1. α-cristobalite SiO2(101) surface with 4.9 single silanol groups per nm², N atom (in C7H13N2Zr; bonded to 2 C and Zr) of the adsorbed product of the step O-Zr(C5H5)(NMe2)2* + NH3 → O-Zr(C5H5)(NH2)(NMe2)* + HNMe2 (earlier: ZrCp(NMe2)3 binds at O-H and loses NMe2 as HNMe2), adsorbed at an areal density of 0.61/nm²: HSE06 ΔSCF on r2SCAN+rVV10 geometries (remark: its lab check passed, but had no case like this; the product may have lower forms) N 1s binding energy (referenced to the vacuum level of the adsorbate-free surface, calibrated to one measured line) 403.48 eV
2. bare β-Si3N4(0001), surface N atom (bonded to H and 2 Si; 0.3 Å below the adsorbate-free surface's top heavy atom) beside reacted H2O (split into OH (on Si) and H (on N)), coverage 0.67 per nm²: r2SCAN ΔSCF on r2SCAN+rVV10 geometries (remark: its lab check passed, but had no case like this; the surface is metastable, as it has a lower form; other products may be lower) N 1s binding energy (referenced to the vacuum level of the adsorbate-free surface, calibrated to one measured line) 403.42 eV, N 1s binding energy shift relative to the substrate peak 0.78 eV, initial-state contribution to the N 1s core-level shift relative to the substrate peak 0.18 eV, N 1s core-level shift from the substrate line (final-state part only) 0.60 eV